DFT results

Within r2SCAN, cubic Ti$_{2}$Rh$_{6}$B in No. 225 is found to have a transport spin polarization (negative if minority spins dominate) of 0.0 %, an ω$_{p}$,min over all directions of 4.57 eV, a largest plasma energy ħω_p along any direction of 4.57 eV, an electron mean free path–resistivity product λρ_0 of 11.0 10⁻¹⁶ Ω m², a minimum ρλ over the transport axes of 11.0 10⁻¹⁶ Ω m² and a worst-axis ρλ product of 11.0 10⁻¹⁶ Ω m².